First-principles data

When orthorhombic Ga4K2O7 in C222_1, no. 20 is calculated with PBE0, the mean atomic volume is 15.0 Å³ per atom. We ran r2SCAN+rVV10 on monoclinic Tb14Pb3Se24 in C2, no. 5 and found that its mean atomic volume is 24.5 Å³ per atom.